Computed values

r²SCAN+rVV10 on rev-vdW-DF2 geometries predicts that an ordered monolayer of the alkyne C12H5F17 (R-C≡CH → RCC* + ½ H2, R = 1H,1H,2H,2H-perfluorodecyl) on unmodified RuAl (110) surface (remark: this kind of calculation missed its lab check; r2SCAN+rVV10's magnetism here may be an artefact) has a most favourable monolayer density in terms of energy per molecule (of 2.28, 2.66 and 3.19) of 2.66 molecules/nm².
HSE gives a sulfur dopant on a carbon site (S$_\text{C}$) in 4H-carborundum (4H polytype, charge +1, spin 1/2, on the hexagonal site of C, about Cs symmetry, nucleus: Si with 4 C at 1.87 to 1.89 Å, 3.12 Å from the atom with the most spin, mean of 2 alike) a Voronoi atomic spin population ρ of 0.015 electrons, a s-projected spin magnetization within the atom's PAW sphere of 0.003 electrons, an integrated p spin density inside the atomic PAW sphere of 0.004 electrons and a d-orbital spin population in the atom's PAW sphere of 0.002 electrons.